Computed values

At the vdW-DF-cx level, a neutral H_i center in Cd1 S7 Zn6 in R3m (42-atom cell) (remark: doubtful: the moment doesn't fit the electron count, so bands are partly filled on this k-mesh) shows a total magnetic moment per cell of 0.875 μB and a largest on-site spin moment of 0.288 μB.
At the DFT-PBEsol level, a W_Al center (4-fold site) in theta-Al2O3 (1 in 12) shows a total magnetic moment per cell of 3 μB.
According to DFT (LDA), a neutral V_As center (next to 2 B and 2 Ga) in As5 B2 Ga3 in Imm2 (50-atom cell) (remark: doubtful: the moment doesn't fit the electron count, so bands are partly filled on this k-mesh) has a total magnetic moment per cell of 0.833 μB and a largest on-site spin moment of 0.059 μB.
According to TASK, Pb substituting for Na in Na2HgSe2 in I4/mmm (1 in 10) has a total magnetic moment per cell of 0.990 μB and a largest on-site spin moment of 0.217 μB.
At the DFT-r2SCAN level, a Sb_Ge center in Ge1 O8 Ti1 Zr2 in I-4 (1 in 4) shows a total magnetic moment per cell of 1 μB and a largest on-site spin moment of 0.170 μB.
At the r²SCAN+rVV10 level, a neutral Ni_Cr center in weberite Na2NiCrF7 (44-atom cell) (remark: not the ground state; doubtful: the moment doesn't fit the electron count, so bands are partly filled on this k-mesh) shows a total magnetic moment per cell of 19.69 μB and a largest on-site spin moment of 2.547 μB.
According to DFT-PBEsol, Ni substituting for Sc (site 1 of 2) in Y3ScO6 in R-3 (1 in 4) has a total magnetic moment per cell of 1 μB and a largest on-site spin moment of 0.752 μB.
At the DFT-r2SCAN level, a Cu_Cd center (site 2 of 2) in Cd1 Hg1 Mg1 Te3 in P3m1 (16.7% Cu) (remark: doubtful) shows a total magnetic moment per cell of 0.327 μB and a largest on-site spin moment of 0.076 μB.
At the DFT-r2SCAN level, a Bi_Cd center in Cd1 F7 Rb1 Zr1 in Cmcm (1 in 4) shows a total magnetic moment per cell of 1 μB.
At the DFT-PBEsol level, a Sn_Al center in GdAlO3 perovskite in Pnma (1 in 8) shows a total magnetic moment per cell of 55 μB and a largest on-site spin moment of 6.769 μB.
At the PBEsol+D3 level, K substituting for Sr in SrZnF4 in C2/c (1 in 4) shows a total magnetic moment per cell of 0.995 μB and a largest on-site spin moment of 0.071 μB.
At the DFT-PBEsol level, In substituting for Sn in orthorhombic SrSnO3 in Pnma (25% In) (remark: doubtful: the moment doesn't fit the electron count, so bands are partly filled on this k-mesh) shows a total magnetic moment per cell of 0.803 μB and a largest on-site spin moment of 0.084 μB.
At the DFT-PBEsol level, a neutral O_i center in I10 Ru1 Y6 in P-1 (34-atom cell) shows a total magnetic moment per cell of 0.035 μB and a largest on-site spin moment of 0.124 μB.
According to r²SCAN+rVV10, a Ca_Cu center in Cu1 O3 Si1 in Pmma (1 in 8) (remark: not the ground state) has a total magnetic moment per cell of 7 μB and a largest on-site spin moment of 0.729 μB.
At the DFT-r2SCAN level, Co substituting for Li in Li2CrO2F in P-3m1 (1 in 8) (remark: not the ground state) shows a total magnetic moment per cell of 14 μB and a largest on-site spin moment of 2.568 μB.
According to r²SCAN+rVV10, Sn substituting for Sb in LiTl2SbCl6 in C2/m (1 in 4) has a total magnetic moment per cell of 1 μB and a largest on-site spin moment of 0.304 μB.
At the DFT-HSE06 level, a neutral V_Sr center in Ga2 O4 Sr1 in I-42d (28-atom cell) shows a total magnetic moment per cell of 2 μB and a largest on-site spin moment of 0.191 μB.
At the r²SCAN+D3(BJ)-ATM level, a Sb_Sn center in Se4 Sn1 Zn2 in I-42m (1 in 5) shows a total magnetic moment per cell of 1 μB and a largest on-site spin moment of 0.142 μB.
At the DFT-PBEsol level, a Hg_Tl center in I3 Li2 Tl1 in P-4m2 (1 in 4) (remark: doubtful) shows a total magnetic moment per cell of 0.333 μB and a largest on-site spin moment of 0.074 μB.
According to DFT-r2SCAN, an Y_Sr center in Cu3 Ge4 Mn1 Sr2 in C222 (1 in 6) (remark: doubtful) has a total magnetic moment per cell of 10.5 μB.
At the r²SCAN+D3(BJ)-ATM level, Sc substituting for Sr in tetragonal SrHfO3 in I4/mcm (1 in 6) shows a total magnetic moment per cell of 1 μB and a largest on-site spin moment of 0.683 μB.
At the DFT-HSE06 level, a neutral Li interstitial in SrPbTi2O6 in P-1 (40-atom cell) (remark: doubtful) shows a total magnetic moment per cell of 0.000 μB and a largest on-site spin moment of 0.071 μB.
According to DFT-r2SCAN, a Rh_Cu center in delafossite ScCuO2 in R-3m (1 in 13) (remark: doubtful) has a total magnetic moment per cell of 0.000 μB and a largest on-site spin moment of 0.000 μB.
According to DFT-PBEsol, Fe substituting for Al (site 1 of 3) in In3Al3NP5 in P3m1 (1 in 9) (remark: doubtful: the moment doesn't fit the electron count, so bands are partly filled on this k-mesh) has a total magnetic moment per cell of 4.701 μB and a largest on-site spin moment of 3.166 μB.
According to DFT-PBEsol, a Cu_Cd center (next to 3 S and 1 Se) in Cd3 Mg1 S3 Se1 in P1 (1 in 12) (remark: doubtful: the moment doesn't fit the electron count, so bands are partly filled on this k-mesh) has a total magnetic moment per cell of 0.679 μB and a largest on-site spin moment of 0.221 μB.
At the DFT-r2SCAN level, a Pb_In center in Ca1 Cl3 In1 in Cmcm (1 in 6) shows a total magnetic moment per cell of 1 μB and a largest on-site spin moment of 0.344 μB.
At the DFT-PBEsol level, a Zr_La center in K1 La1 O6 Ti2 in Imm2 (1 in 4) (remark: doubtful) shows a total magnetic moment per cell of 0.198 μB and a largest on-site spin moment of 0.021 μB.
At the EV93 level, a neutral H_i center in At2 Cl2 Cs2 Pb1 in I4/mmm (35-atom cell) shows a total magnetic moment per cell of 1 μB.
According to AM05, a Ge_B center in B1 C4 Li1 N4 in P-43m (1 in 4) has a total magnetic moment per cell of 1 μB and a largest on-site spin moment of 0.032 μB.
According to N12, a P_O center (next to 3 Ga and 1 Ni) in inverse spinel NiGa2O4 in Imma (1 in 16) (remark: not the ground state) has a total magnetic moment per cell of 7 μB and a largest on-site spin moment of 1.511 μB.
At the DFT-PBEsol level, a neutral V_O center in Ba5 Bi2 O2 in P4/mmm (36-atom cell) (remark: doubtful: the moment doesn't fit the electron count, so bands are partly filled on this k-mesh) shows a total magnetic moment per cell of 1.216 μB and a largest on-site spin moment of 0.030 μB.
According to r²SCAN+D3(BJ)-ATM, In substituting for Ca in LiCaAlN2 in P21/c (1 in 8) has a total magnetic moment per cell of 1 μB and a largest on-site spin moment of 0.154 μB.